Calculated properties

Crystal  Symmetry  Case  Method  Remark  Result
amorphous In-Ga-Zn oxide (In:Ga:Zn = 2:1:1)  -  O atom (bonded to 1 In, 1 Ga and 1 Zn; 2.62 Å from the defect) at an O vacancy holding two H (charge 0; as two H on metals; the missing O was bonded to 2 Ga and 1 Zn; nearest metals Ga at 1.9 Å, Zn at 1.9 Å, Ga at 2.2 Å, Ga at 2.8 Å and In at 3.6 Å)  DFT (r2SCAN)  not checked against measurements; a learned potential made the glass; includes a lasting rearrangement of the glass; with the core hole its sign may differ  initial-state oxygen 1s core-electron binding energy minus its mean value in the film without defects -0.03 eV; initial-state O 1s core-level binding energy shift relative to the same atom in the defect-free structure 0.00 eV
Ir(111) + adatom  -  added Ir atom (originally bonded to 3 Ir) carrying 1 hfac, 1.59 nm² supercell  r²SCAN+rVV10  -  Bader partial charge on the iridium atom 0.51 e; total Bader charge on the ligands -0.60 e; outward displacement of the Ir atom -0.05 Å; length of the shortest bond between Ir and a surface atom 2.46 Å; number of remaining Ir–surface bonds 3
amorphous phase of In-Ga-Zn-O with 1:2:1 cation stoichiometry  -  Zn atom (bonded to 5 O at 1.95 to 2.33 Å), quenched, defect-free, sample ID 1  LAK on r²SCAN geometries  such values missed their lab check; a learned potential made the glass  ⁶⁷Zn quadrupole coupling C_Q (eQV_zz/h) 15.1 MHz
TaTe4  P4/mcc  r2SCAN-optimized geometry  LAK + Boltzmann transport with a constant mean free path  not checked against measurements; without dispersion, so weakly bound layers or chains may lie too far apart  transverse Lorentz-force magnetoresistance Δρ/ρ (mean over three axes, B × MFP = 100 T nm) 1.4 %; transverse Lorentz-force magnetoresistance Δρ/ρ (mean over three axes, B × MFP = 1000 T nm) 35 %; ordinary (orbital) longitudinal magnetoresistance averaged over three axes at a field–mean-free-path product of 100 T nm 0.74 %; ordinary (orbital) longitudinal magnetoresistance averaged over three axes at a field–mean-free-path product of 1000 T nm 18 %
conversion of the adsorbed amidinate complex Al(Me-amd)Cl2 to surface-bound Al(Me-amd)Cl and Cl species on NiAl(110) terminated by a mixed aluminum–nickel layer  -  Me-amd: N,N'-dimethylacetamidinate  harmonic transition-state theory on RPBE//rev-vdW-DF2  the saddle has no imaginary mode on a rigid slab; close to its periodic image, so may depend on the cell's size; DFT didn't follow the whole path  log10 of the reverse rate coefficient in s⁻¹ per surface site at 300 °C, for unit coverages of the reacting species 13.1; log10 of the reactive uptake coefficient per gas-surface collision at T = 300 °C -9.1
amorphous Si3N4 surface with 4.3 NH2 nm⁻² and 4.3 NH nm⁻²  -  reaction [C5H9O2]* + HfCp(NMe2)3 → NMe2* + [C5H9O2]Hf(C5H5)(NMe2)2 (HfCp(NMe2)3 = (cyclopentadienyl)tris(dimethylamido)hafnium) at a full inhibitor layer of pivalic acid (bound by tBuCOOH + NH2* → C5H9O2* + NH3; 3.4 per nm²), less one molecule per cell,, at a gas pressure of 10 Pa, in a 1.16 nm² simulation cell  transition-state theory on rev-vdW-DF2//r²SCAN+rVV10  not checked against measurements; from a constrained structure, not a true saddle; its edge-sharing tetrahedra may be unusually reactive; one patch of a glass that a learned potential made; the slab has a lower form; with estimated vibrations  decadic logarithm of the rate coefficient in s⁻¹ for reaction out of the adsorbed state at 250 °C -33.1
pseudomorphic W/c-TaN(100) with a clean substrate surface  -  -  r²SCAN+rVV10  this method missed its lab check on wetting; includes a change of the substrate itself; a soft, vacancy-free slab, unlike the real crystal; the slab's layers can slide, which moves energies by 0.2 eV  energy per atom to add ML 3, referenced to strain-free bulk metal 0.21 eV
the Σ11 (332)[1-10] symmetric tilt grain boundary in fcc Au  -  -  DFT (r2SCAN)  -  radius of the largest sphere that contains no nucleus 2.29 Å
reaction MoF6* + Si* → MoF5* + SiF* on the Mo(321) surface  -  -  harmonic transition-state theory on RPBE//rev-vdW-DF2  only an estimate, as no saddle converged; a reactant or product has no intact minimum  log10 of the reverse rate coefficient in s⁻¹ per surface site at 300 °C, for unit coverages of the reacting species -14.4
wurtzite Al0.75Sc0.25N doped with 2.08% Gd on the cation sites  -  0 GPa, Al35Sc12GdN48 quasirandom supercell, single configuration, one polar domain  DFT (PBEsol)  not checked against measurements  33 component of the piezoelectric stress tensor e 2.33 C m⁻²; 31 component of the piezoelectric stress tensor e -0.73 C m⁻²; 15 component of the piezoelectric stress tensor e -0.31 C m⁻²; e31,f -2.06 C m⁻²
amorphous In-Zn oxide (In:Zn = 2:1)  -  O atom (bonded to 3 In and 1 Zn; 3.26 Å from the defect) at an O vacancy holding one H (charge +1; as H on metal; the missing O was bonded to 3 In; nearest metals In at 2.0 Å, In at 2.1 Å, In at 2.8 Å, In at 3.3 Å and In at 3.7 Å)  DFT (r2SCAN)  not checked against measurements; a learned potential made the glass; without the cell's charged background, about 0.2 eV higher per unit of positive charge; with the core hole its sign may differ  initial-state oxygen 1s core-electron binding energy minus its mean value in the film without defects 0.38 eV; initial-state O 1s core-level binding energy shift relative to the same atom in the defect-free structure 0.13 eV
non-crystalline Ga2O3  -  O atom (bonded to 3 Ga; 3.94 Å from the defect) at an O vacancy holding two H (charge +2; as one H on metal and a hydroxyl; the missing O was bonded to 3 Ga; nearest metals Ga at 1.8 Å, Ga at 1.9 Å, Ga at 2.4 Å, Ga at 3.1 Å and Ga at 3.5 Å)  HSE06 on r²SCAN geometries  such values missed their lab check; a learned potential made the glass  NQCC C_Q for ¹⁷O 6.17 MHz